Simulation summary

| Formula | Space group | System | Method | Remark | Substitution energy E_sub [eV] |
|---|---|---|---|---|---|
| rhombohedral AlGaO₃ | R3c | Cd-on-Ga substitution, 1 out of 8 | PET-OMat-S (machine-learned potential) | - | 3.5 |
| orthorhombic Ge₃Si₃N₈ | Imm2 | Bi-on-Ge substitution (4-fold site), 1 out of 6 | SevenNet-0 (machine-learned potential) | - | 3.5 |
| Co | Fm-3m | Sn substituting for Co, 1 in 27 | r2SCAN meta-GGA | doubtful | 1.2 |
| Zr3CN | R3c | O substituting for C, 1 in 6 | r2SCAN meta-GGA | - | -4.1 |
| tetragonal Bi₂K | I4₁/amd | Sr-on-K substitution, +3.6% (001) epitaxial strain, dopant fraction 1/8 | RPBE | doubtful: it includes the strain energy of another functional's geometry | -0.4 |
| cubic K₃SbTe₄ | I4̄3m | P-on-Te substitution, 1 out of 16 | DFT (PBEsol) | - | 1.9 |
| rhombohedral SnCdPSb | R3m | Si-on-P substitution, 1 out of 7 | PBE+D3(BJ) | doubtful: it includes the strain energy of another functional's geometry | 1.3 |
| CaZrS3 | Pnma | Se substituting for S (next to 2 Zr), 1 in 24 | DFT (PBEsol) | - | 0.5 |
| Tl2SbBi | P4/mmm | S substituting for Bi, 1 in 8 | optB88-vdW | doubtful: it includes the strain energy of another functional's geometry | -0.2 |
| NiAs-type MgS | P63/mmc | Mn substituting for Mg, 1 in 18 | PET-OMat-S (machine-learned potential) | - | 1.8 |
| CaPt5 | P6/mmm | Zr substituting for Ca, 1 in 6 | PET-OMat-S (machine-learned potential) | - | 0.4 |
| monoclinic AlGa₃O₆ | Cm | N-on-O substitution (site 2 of 6), 1 out of 18 | MACE-MPA-0 (machine-learned potential) | - | 4.4 |
| orthorhombic ZrHfN₂ | Pmma | O-on-N substitution (next to 4 Hf and 2 Zr), 1 out of 16 | r2SCAN meta-GGA | doubtful: it includes the strain energy of another functional's geometry | -1.6 |
| orthorhombic SnSiO₄ | Cmmm | Bi-on-Sn substitution, 1-in-4 doping, with +2% equibiaxial strain parallel to (001), a {001} plane of the underlying tetragonal lattice | MACE-MPA-0 (machine-learned potential) | - | 3.1 |
| trigonal PtSnS₂Se₂ | P3m1 | Nb-on-Sn substitution, 1 out of 4 | DFT-LDA | doubtful: it includes the strain energy of another functional's geometry | -1.4 |
| trigonal W₄S₇Se | P3m1 | As-on-Se substitution, 1 out of 4 | rev-vdW-DF2 | doubtful: it includes the strain energy of another functional's geometry | 1.6 |
| rhombohedral Pd₂KO₃ | R3̄m | Ba-on-K substitution, 1 out of 8 | r2SCAN meta-GGA | - | -1.8 |
| zinc-blende GaSb | - | As-on-Sb substitution, 1 out of 16 | DFT (PBE) | - | -0.2 |
| rhombohedral Al₄P₃As | R3m | Te-on-P substitution (site 2 of 3), 1 out of 12 | DFT (PBE) | - | 1.5 |
| trigonal Zn₅MgO₆ | P3m1 | Cl-on-O substitution (site 2 of 6), 1 out of 18 | DFT (PBEsol) | - | 2.3 |
| monoclinic Fe₂CaSi₄O₁₂ | C2 | N-on-O substitution (site 5 of 6), 1 out of 24 | DFT (PBEsol) | not the ground state | 4.0 |
| hexagonal Ti₆BSn₂ | P6̄2m | Sb-on-Sn substitution, 1 out of 6 | DFT-LDA | doubtful: it includes the strain energy of another functional's geometry | -0.7 |
| ZrMo3Te8 | Pm | In substituting for Mo (site 2 of 3), 1 in 6 | optB88-vdW | doubtful: it includes the strain energy of another functional's geometry | 1.4 |
| trigonal SnZrS₂Te₂ | P3m1 | Ta-on-Zr substitution, 1 out of 4 | DFT (PBEsol) | doubtful: it includes the strain energy of another functional's geometry | 2.1 |